First-principles data

compound & space group & case & functional & calculated band gap E$_{g}$ [eV] & measured \\
\hline
Sr$_{3}$Ga$_{3}$Ge$_{2}$SbO$_{14}$ & #150 & +3% biaxial strain in the (0001) plane & HSE & 4.81 & - \\
3R-NbSe2 & R3m & -1.5% uniaxial strain along [11-20] & r2SCAN-L & 0.00 & unstrained NbSe2 (P63/mmc): band gap 0 eV (a metal, no gap) \\